Task: estimate the r²SCAN result for ZB Al0.75Sc0.25N containing 12.5% lanthanum (cation basis) (σ = 0, single SQS configuration, Al30Sc12La6N48) (remark: not checked against measurements).
Answer: ΔE vs. wurtzite (B4) 88.2 meV per formula unit

Q: What does r²SCAN give for Be+Si co-substituted AlN in the zinc blende structure (cation site fractions: Be 12.5%, Si 12.5%) (σ = 0, single SQS configuration, Al36Be6Si6N48) (remark: not checked against measurements)?
A: The ΔE vs. wurtzite (B4) is 5.3 meV per formula unit.

Task: estimate the LDA result for layered hexagonal (held flat) GaN with Li on 12.5% of the cation sites and Nb on 12.5% of the cation sites (stress-free, one quasi-random Ga36Li6Nb6N48 cell) (remark: not checked against measurements).
Answer: ΔE vs. wurtzite (B4) 188.5 meV per formula unit

Q: What does r2SCAN+rVV10 give for layered hexagonal (held flat) GaN with Mg on 16.7% of the cation sites and Zr on 16.7% of the cation sites (stress-free, one quasi-random Ga32Mg8Zr8N48 cell) (remark: not checked against measurements)?
A: The ΔE vs. wurtzite (B4) is 229.4 meV per formula unit.